DFT results

When TiSnO4 (Pmma, #51) is calculated with r2SCAN+U, the bulk modulus K is 182 GPa.
We ran r2SCAN on Hf5N4 (P-3m1, #164) and found that its bulk modulus K is 245 GPa.
We ran r2SCAN on TaW2C2N (Amm2, #38) and found that its bulk modulus K is 387 GPa.
We ran r2SCAN+U on Cr2SnO6 (P42/mnm, #136) and found that its bulk modulus K is 231 GPa.